Q: What does DFT (PBEsol) give for the (010) surface of Sc4HfN5 [Immm] (4.5 Å film)?
A: The density of states within about 0.2 eV of the Fermi level is 0.292 states/eV per atom.

Task: estimate the PBEsol+U result for the (010) surface plane of nickel metavanadate (NiV2O6) [Amm2] (film thickness 5.3 Å).
Answer: calculated band gap 2.2 eV

Task: estimate the r²SCAN+D3(BJ)-ATM result for the (001) surface plane of orthorhombic NbSrO3 (film thickness 8.5 Å).
Answer: work function 2.8 eV

Q: What does DFT (PBEsol) give for MnRu5Al4 [P4/mmm]?
A: The lattice constant a is 2.962 Å, the lattice constant c is 14.89 Å, the density is 8.490 g/cm³, the mean distance to the nearest neighbour is 2.554 Å and the shortest distance between two atoms is 2.539 Å.

Q: What does hybrid DFT (HSE06) give for a neutral Ga vacancy (next to 7 Ga, 2 Ni and 2 Sc) in Sc2CoNiGa10 [P4/mmm] (28-atom cell, from the pure elements) (remark: doubtful: it includes the strain energy of another functional's geometry)?
A: The formation energy is 1.0 eV.

Q: What does DFT (PBEsol) give for the (11-20) surface of Fe2Co3Ni2 [R3m] (4.9 Å film)?
A: The magnetic moment is 1.7 μB per atom.

Q: What does DFT (PBEsol) give for the (11-20) surface of SrNiCuSi [P-6m2] (4.0 Å film)?
A: The surface energy is 1.3 J/m².

Task: estimate the DFT (PBEsol) result for PbCs2SbH [P2_1/m].
Answer: volume 38 Å³ per atom

Q: What does hybrid DFT (HSE06) give for the (10-10) surface plane of Al3PdIr2Zr3 [P-62m] (film thickness 6.2 Å)?
A: The density of states within about 0.2 eV of the Fermi level is 0.682 states/eV per atom.

Task: estimate the hybrid DFT (HSE06) result for Ti2ZrN4 [Cmcm].
Answer: volume 10 Å³ per atom

Q: What does DFT (PBEsol) give for AlPtSr2 [R3m]?
A: The volume is 33 Å³ per atom.

Q: What does hybrid DFT (HSE06) give for the (110) surface plane of Ba2PN3 [Cmcm] (film thickness 16.4 Å)?
A: The ionization energy is 2.8 eV.